a CuInP2S6-type monolayer of AgLaP2S6, uniform polarization reversal at fixed lattice, starting with the dipole pointing down, s is the path length over all atoms; r²SCAN+rVV10 (remark: not checked against measurements); mobile-cation height above the midplane at s = 0.27 Å 0.68 Å; mobile-cation height above the midplane at s = 0.54 Å 0.50 Å; mobile-cation height above the midplane at s = 0.8 Å 0.33 Å; mobile-cation height above the midplane at s = 1.05 Å 0.17 Å; mobile-cation height above the midplane at s = 1.34 Å 0.00 Å
interstitial O near the interface of SiO2 on Si0.5Ge0.5(001) strained to Si, 1.7 Å into the Si0.5Ge0.5 from interface 1, bonded to 2 Si at charge 0, bonded to 3 Si at charge -2; HSE06 hybrid DFT (remark: one site in one model; its depth differs with its charge); spin-only total magnetic moment of the supercell, charge state -2 0.00 Bohr magnetons; d(O–Si), shortest bond of the O atom, q = -2 1.827 Å; intrinsic atomic orbital (IAO) partial charge of O in charge state -2 -0.92 e
orthorhombic (Pca2_1) Hf0.5Zr0.5O2(001) ferroelectric capacitor with O-terminated IrO2(100) electrodes at zero bias, 8 cation planes thick, ordered alloy, rutile IrO2 strained to fit the film, abrupt single-domain model, polarization counted from cubic fluorite, with 1 O added for each outermost cation at its top interface, polarized away from the top interface; TASK on r²SCAN+rVV10 geometries (remark: not checked against measurements; the film became distorted at an interface); internal electric field along the film normal (positive along the polarization) -12.3 MV/cm
polar o-HfO2 with 6.25% of the cations replaced by Lu and 1.56% of the O sites left vacant as compensation, (111) film at +2% biaxial strain, one quasi-random Hf30Lu2O63 cell, single domain, axis 1 the long one and 3 along the polarization as counted from fluorite; DFT-LDA (remark: not checked against measurements); piezoelectric modulus d33,f of a laterally clamped film along the surface normal 0.66 pm/V